{"compound": "tetragonal AsGdOZn(1 0 0) surface", "space_group": "No. 129", "system": "7.9 Å slab", "method": "DFT (r2SCAN)", "largest local spin magnetic moment μ_spin [μ_B]": 6.914}
{"compound": "monoclinic EuKO3Pd", "space_group": "No. 12", "method": "DFT (PBEsol)", "largest local spin magnetic moment μ_spin [μ_B]": 6.138}
{"compound": "Mn2GeO4 (manganese orthogermanate)", "system": "(010) film, roughly 14 angstroms thick", "method": "hybrid DFT (HSE06)", "remark": "not the ground state", "largest local spin magnetic moment μ_spin [μ_B]": 4.354}
{"compound": "melilite-type Ba2CuGe2O7", "method": "MS-B86bl", "largest local spin magnetic moment μ_spin [μ_B]": 0.686}
{"compound": "rhombohedral Cl6HgMnRb2(11-20) surface", "space_group": "No. 148", "system": "10.9 Å slab", "method": "hybrid DFT (HSE06)", "remark": "not the ground state", "largest local spin magnetic moment μ_spin [μ_B]": 4.535}
{"compound": "CaIr2O6", "space_group": "P-31m", "system": "(10-11) surface, 6.6 Å film", "method": "MVS", "largest local spin magnetic moment μ_spin [μ_B]": 1.122}
{"compound": "Cs4IrO4", "space_group": "C2/m", "system": "(010) surface, 6.7 Å film", "method": "DFT (r2SCAN)", "largest local spin magnetic moment μ_spin [μ_B]": 1.634}
{"compound": "tetragonal AlFeO4(1 1 0) surface", "space_group": "No. 109", "system": "8.7 Å slab", "method": "BEEF-vdW", "remark": "not the ground state", "largest local spin magnetic moment μ_spin [μ_B]": 2.153}
{"compound": "tetragonal O6Ta2V", "space_group": "No. 136", "method": "OFR2", "remark": "not the ground state", "largest local spin magnetic moment μ_spin [μ_B]": 2.355}
{"compound": "monoclinic F4IrO2Rb2", "space_group": "No. 12", "method": "r2SCAN+rVV10", "largest local spin magnetic moment μ_spin [μ_B]": 0.358}
{"compound": "Mn2Hf3S8", "space_group": "C2/m", "method": "GAM", "largest local spin magnetic moment μ_spin [μ_B]": 4.471}
{"compound": "orthorhombic In2O5V(0 0 1) surface", "space_group": "No. 63", "system": "10.3 Å slab", "method": "r2SCAN+D3(BJ)-ATM", "largest local spin magnetic moment μ_spin [μ_B]": 0.783}
{"compound": "triclinic MnO2Rb", "space_group": "No. 2", "method": "DFT (r2SCAN)", "remark": "not the ground state", "largest local spin magnetic moment μ_spin [μ_B]": 3.347}
{"compound": "Sr2Bi2NiTe2O12", "space_group": "R-3", "method": "hybrid DFT (HSE06)", "largest local spin magnetic moment μ_spin [μ_B]": 1.754}
{"compound": "cubic I6Rb2Re", "space_group": "No. 225", "method": "DFT (PBEsol)", "remark": "not the ground state", "largest local spin magnetic moment μ_spin [μ_B]": 2.114, "Poisson's ratio from the Hill-averaged bulk and shear moduli": 0.294, "polycrystalline P-wave velocity [km/s]": 1.945, "transverse elastic wave velocity in the polycrystal [km/s]": 1.050, "θD from the mean sound velocity [K]": 102.6}
{"compound": "monoclinic P2RbS7V", "space_group": "No. 5", "method": "r2SCAN+D3(BJ)", "largest local spin magnetic moment μ_spin [μ_B]": 1.806}
{"compound": "orthorhombic Cr2GaS8Ti2", "space_group": "No. 44", "method": "HSEsol", "largest local spin magnetic moment μ_spin [μ_B]": 2.912}
{"compound": "KMnVF6", "space_group": "P312", "method": "DFT (PBEsol)", "largest local spin magnetic moment μ_spin [μ_B]": 4.319}
{"compound": "tetragonal CoFeNiPt(1 0 0) surface", "space_group": "No. 119", "system": "5.5 Å slab", "method": "HISS", "largest local spin magnetic moment μ_spin [μ_B]": 3.454}
{"compound": "orthorhombic europium(III) fluoride", "method": "DFT (PBEsol)", "largest local spin magnetic moment μ_spin [μ_B]": 5.984}
{"compound": "monoclinic BiMnSe3(0 1 0) surface", "space_group": "No. 11", "system": "3.6 Å slab", "method": "DFT (PBEsol)", "largest local spin magnetic moment μ_spin [μ_B]": 3.432}
{"compound": "rhombohedral F6MoSr", "space_group": "No. 148", "method": "DFT (r2SCAN)", "largest local spin magnetic moment μ_spin [μ_B]": 1.296}
{"compound": "trigonal VCl3 (vanadium(III) chloride)", "space_group": "No. 162", "system": "sheet, 1L", "method": "HSE06+D3", "largest local spin magnetic moment μ_spin [μ_B]": 1.888}
{"compound": "trigonal GdLa2O3(10-10) surface", "space_group": "No. 164", "system": "6.1 Å slab", "method": "DFT (r2SCAN)", "remark": "doubtful: the result may have an error that comes from the set-up or the analysis", "largest local spin magnetic moment μ_spin [μ_B]": 6.934}
{"compound": "trigonal Fe2Te", "space_group": "No. 164", "method": "HSE12s", "largest local spin magnetic moment μ_spin [μ_B]": 3.246}
{"compound": "beta-cobalt sulfate", "method": "AM05", "remark": "not the ground state", "largest local spin magnetic moment μ_spin [μ_B]": 2.580, "lab value": "ordered moment = 3.84 μB (β, for Co, 4.2 K, neutron diffraction)"}
{"compound": "tetragonal FeS4Sc2", "space_group": "No. 141", "method": "hybrid DFT (HSE06)", "largest local spin magnetic moment μ_spin [μ_B]": 3.499}
{"compound": "monoclinic MnSb4Se7", "space_group": "No. 12", "method": "BEEF-vdW", "remark": "not the ground state", "largest local spin magnetic moment μ_spin [μ_B]": 4.311}
{"compound": "monoclinic NdO2 (neodymium dioxide)", "space_group": "No. 12", "method": "DFT (r2SCAN)", "largest local spin magnetic moment μ_spin [μ_B]": 2.899}
{"compound": "monoclinic Al2Cl8Ti", "space_group": "No. 15", "method": "r2SCAN+D3(BJ)-ATM", "largest local spin magnetic moment μ_spin [μ_B]": 1.641}
{"compound": "monoclinic Bi2FeO6Sn(0 1 0) surface", "space_group": "No. 14", "system": "9.0 Å slab", "method": "DFT (r2SCAN)", "largest local spin magnetic moment μ_spin [μ_B]": 3.437}
{"compound": "rhombohedral CoCr2GaO6", "space_group": "No. 146", "method": "N12", "largest local spin magnetic moment μ_spin [μ_B]": 2.683}